DFT results

Formula  Space group  Method  Result
V2Al3  P4/m  r2SCAN  shortest Al–Al bond length 2.59 Å; nearest-neighbour bond length d(V–Al) 2.61 Å
SrCa<sub>2</sub>(TeO<sub>3</sub>)<sub>3</sub>  P2<sub>1</sub>  r2SCAN  nearest-neighbour bond length d(Te–O) 1.85 Å; nearest-neighbour bond length d(Ca–O) 2.24 Å; nearest-neighbour bond length d(Sr–O) 2.52 Å
Hf<sub>2</sub>WSi<sub>2</sub>  P4/mbm  r2SCAN  shortest Si–Si bond length 2.40 Å; nearest-neighbour bond length d(W–Si) 2.61 Å; nearest-neighbour bond length d(Hf–Si) 2.64 Å
C<sub>11</sub>H<sub>14</sub>ClN<sub>3</sub>O<sub>3</sub>S  P-1  r²SCAN+rVV10  nearest-neighbour bond length d(C–S) 1.71 Å; nearest-neighbour bond length d(H–Cl) 2.20 Å
Hf<sub>2</sub>Zr<sub>4</sub>Ti  C2/m  r2SCAN  nearest-neighbour bond length d(Zr–Ti) 3.07 Å; shortest Hf–Hf bond length 3.11 Å
Y12Co5Ag  Immm  r2SCAN  shortest Co–Co bond length 2.16 Å; nearest-neighbour bond length d(Y–Co) 2.77 Å; nearest-neighbour bond length d(Y–Ag) 3.34 Å
Fe<sub>5</sub>Al  Cmmm  r2SCAN  shortest Fe–Fe bond length 2.43 Å; nearest-neighbour bond length d(Fe–Al) 2.52 Å
RbCo<sub>2</sub>As<sub>2</sub>  I4/mmm  r2SCAN  nearest-neighbour bond length d(Co–As) 2.29 Å; nearest-neighbour bond length d(Rb–As) 3.50 Å
LaHfTaIr2  I-4m2  r2SCAN  nearest-neighbour bond length d(Hf–Ir) 2.62 Å; nearest-neighbour bond length d(Ta–Ir) 2.62 Å; nearest-neighbour bond length d(La–Ir) 3.45 Å
NaAg<sub>5</sub>Cl<sub>12</sub>  P-1  r²SCAN+rVV10  nearest-neighbour bond length d(Ag–Cl) 2.36 Å; nearest-neighbour bond length d(Na–Cl) 2.67 Å
HfNiCuAl  P-6m2  r2SCAN  nearest-neighbour bond length d(Ni–Al) 2.45 Å; nearest-neighbour bond length d(Cu–Al) 2.49 Å; nearest-neighbour bond length d(Hf–Ni) 2.63 Å; nearest-neighbour bond length d(Hf–Cu) 2.68 Å
Y<sub>5</sub>PdIn<sub>4</sub>  P4/mmm  r2SCAN  nearest-neighbour bond length d(Y–Pd) 3.02 Å; nearest-neighbour bond length d(Y–In) 3.28 Å